superlattice of alternating (110) layers of rock-salt MgO and BeO, layer thicknesses of 4 and 2 cation planes, no external stress, P21 phase, pseudocubic a ≤ b by PBEsol on r2SCAN+rVV10 geometries (remark: not checked against measurements) => average a-axis dynamical effective charge of oxygen -1.86 e, bb component of the Born effective charge tensor averaged over O sites -1.94 e, mean cc component of the Born effective charge tensor of O -1.94 e
rutile TiO₂ with 1 Ti replaced by Al and 1 interstitial hydrogen in a supercell of 8 formula units, lowest-energy arrangement identified, zero stress, space group P1, ideal rutile cell setting with a ≤ b by PBEsol on r2SCAN+rVV10 geometries (remark: not checked against measurements) => average a-axis dynamical effective charge of oxygen -2.77 e, bb component of the Born effective charge tensor averaged over O sites -2.84 e, mean cc component of the Born effective charge tensor of O -3.30 e, average a-axis dynamical effective charge of hydrogen 0.76 e, bb component of the Born effective charge tensor averaged over H sites 0.59 e, mean cc component of the Born effective charge tensor of H 0.46 e
Sr₄Ti₃O₁₀ in the Ruddlesden-Popper structure, (001) film at +2% biaxial strain, space group Aea2, the ideal Ruddlesden-Popper cell's axes a ≤ b by PBEsol on r2SCAN+rVV10 geometries (remark: not checked against measurements) => average a-axis dynamical effective charge of oxygen -2.90 e, bb component of the Born effective charge tensor averaged over O sites -2.90 e, mean cc component of the Born effective charge tensor of O -2.93 e
perovskite phase of NdAlO₃, R3̄c, cell relaxed at zero pressure, pseudocubic frame with a ≤ b ≤ c by PBEsol on r2SCAN+rVV10 geometries (remark: not checked against measurements; functionals give different space groups) => average a-axis dynamical effective charge of oxygen -2.39 e, bb component of the Born effective charge tensor averaged over O sites -2.39 e, mean cc component of the Born effective charge tensor of O -2.39 e
Ge-substituted rutile TiO₂ (1 Ge_Ti per 8-f.u. cell), P1̄ film in (001) orientation, epitaxial strain η = +2%, ideal rutile axes labeled so that a ≤ b by PBEsol on r2SCAN+rVV10 geometries (remark: not checked against measurements) => average a-axis dynamical effective charge of oxygen -2.79 e, bb component of the Born effective charge tensor averaged over O sites -2.80 e, mean cc component of the Born effective charge tensor of O -3.56 e
rutile-phase TiO₂ containing 1 Al in place of Ti and 1 F in place of O per 8 formula units, most stable configuration found, (110)-oriented film, -2% in-plane biaxial strain, Cm symmetry, axes of the ideal rutile cell, a ≤ b by PBEsol on r2SCAN+rVV10 geometries (remark: not checked against measurements) => average a-axis dynamical effective charge of oxygen -2.77 e, bb component of the Born effective charge tensor averaged over O sites -2.77 e, mean cc component of the Born effective charge tensor of O -3.30 e, average a-axis dynamical effective charge of fluorine -1.52 e, bb component of the Born effective charge tensor averaged over F sites -1.52 e, mean cc component of the Born effective charge tensor of F -1.68 e
perovskite phase of CaHfO₃, (001) epitaxial film at a biaxial misfit strain of -3%, P21/m phase, pseudocubic axes chosen so that a ≤ b by PBEsol on r2SCAN+rVV10 geometries (remark: not checked against measurements) => average a-axis dynamical effective charge of oxygen -2.71 e, bb component of the Born effective charge tensor averaged over O sites -2.63 e, mean cc component of the Born effective charge tensor of O -2.67 e
Ca₃Ti₂O₇ in the Ruddlesden-Popper structure, (001) film at -2% biaxial strain, space group Cmc21, the ideal Ruddlesden-Popper cell's axes a ≤ b by PBEsol on r2SCAN+rVV10 geometries (remark: not checked against measurements) => average a-axis dynamical effective charge of oxygen -3.01 e, bb component of the Born effective charge tensor averaged over O sites -3.01 e, mean cc component of the Born effective charge tensor of O -2.76 e